| formula | symmetry | system | theory | result |
|---|---|---|---|---|
| In4AlP4Sb | Imm2 | -0.75% uniaxial strain along [010] | HSE06 | lattice parameter a 4.198 Å; lattice constant b 4.166 Å; unit-cell parameter c 29.82 Å; crystal density 4.661 g cm⁻³; mean NN distance 2.538 Å; shortest P–X distance (X in the first shell) 2.423 Å |
| Ga4Se3S5 | P1 | - | r²SCAN | lattice parameter a 6.501 Å; lattice constant b 7.329 Å; unit-cell parameter c 7.498 Å; crystal density 3.879 g cm⁻³; mean NN distance 2.269 Å; shortest Ga–X distance (X in the first shell) 2.191 Å |
| cadmium metaborate | Cccm, no. 66 | -1.6% [100] uniaxial strain | r²SCAN | lattice parameter a 3.970 Å; lattice constant b 8.083 Å; unit-cell parameter c 8.097 Å; crystal density 5.062 g cm⁻³; mean NN distance 1.599 Å; shortest B–X distance (X in the first shell) 1.455 Å |
| LaScSb | I4/mmm | - | r²SCAN | lattice parameter a 4.545 Å; unit-cell parameter c 16.77 Å; crystal density 5.858 g cm⁻³; mean NN distance 3.153 Å |